Calculated properties

When 2H-niobium(IV) selenide in P63/mmc is calculated with r²SCAN+D3(BJ), the density of states within about 0.2 eV of the Fermi energy is 0.911 states/eV per atom. When Au on the Ni site (next to 3 Cd, 2 Ni and 6 Ti) in hexagonal TiNiCd in P-62m (11.1% Au doping) is calculated with DFT-r2SCAN, the density of states within about 0.4 eV of the Fermi energy is 0.890 states/eV per atom. We ran DFT-PBEsol on a (100)-oriented surface of orthorhombic GeSiO4 in Pmn21 (7.0 Å thin film) and found that its valence band maximum below the vacuum level is 6.9 eV. We ran PBE0@PBE on a (010)-oriented surface of monoclinic In2Al2PAs3 in Cm (4.1 Å thin film) and found that its calculated lowest direct bandgap is 3.271 eV. When Ga8PAs7 in Pm is calculated with DFT-PBE, the cell parameter a is 7.001 Å, the cell length b is 4.043 Å, the unit-cell parameter c is 13.40 Å and the angle β between the conventional lattice vectors a and c is 100.0 degrees. When a (110)-oriented surface of orthorhombic PtAgCuZn in Pmm2 (6.7 Å thin film) is calculated with DFT-PBEsol (remark: doubtful: the k-mesh, or the interpolation on it, may be too coarse), the E_vac − E_F is 5.0 eV. When a neutral Si-site vacancy in monoclinic zinc metasilicate (ZnSiO3) in C2/m (30 atoms per supercell) is calculated with DFT-PBEsol, the mean outward displacement of first-shell atoms from the defect site is 0.166 Å and the greatest distance moved by any host atom is 0.611 Å. When Mg on the Sc site in tetragonal NaScO2 in I41/amd (1-in-8 replacement) is calculated with DFT-r2SCAN, the cell parameter a is 4.408 Å, the unit-cell parameter c is 9.270 Å, the average distance from the impurity site to the 6 nearest atoms is 2.196 Å and the atomic volume change ΔΩ/Ω_0 is -0.443 %. When a neutral Pt-site vacancy in rhombohedral RhPt in R-3m (32 atoms per supercell) is calculated with DFT-PBEsol, the density of states within about 0.4 eV of the Fermi energy is 1.514 states/eV per atom. When a (11-20)-oriented surface of trigonal Si3C2Sn in P3m1 (7.0 Å thin film) is calculated with rev-vdW-DF2 (remark: doubtful: it includes the strain energy of another functional's geometry), the E_surf is 0.9 J/m². When a (100)-oriented surface of orthorhombic Cd5Se3Te2 in Imm2 (9.0 Å thin film) is calculated with DFT-PBE, the E_surf is 0.2 J/m². We ran DFT-PBE on a (010)-oriented surface of monoclinic Cd2Hg3Se2Te3 in Cm (9.2 Å thin film) and found that its valence band maximum below the vacuum level is 5.2 eV.